Computed values

[HSE06 ΔSCF on r2SCAN+rVV10 geometries] hydroxylated (-111) surface of monoclinic HfO2 (2.3 terminal OH/nm², 2.3 bridging OH/nm², 2.3 H2O/nm²), surface Hf atom (bonded to 7 O; 2.0 Å below the adsorbate-free surface's top heavy atom) beside reacted HF (split into F (on Hf) and H (on O)), adsorbed at a surface density of 0.76 × 10¹⁴ per cm² (remark: its lab check passed, but had no case like this; other products may be lower; less sure for a transition metal in a compound): core-level Hf 4f7/2 binding-energy shift (relative to the substrate's own line) = 0.30 eV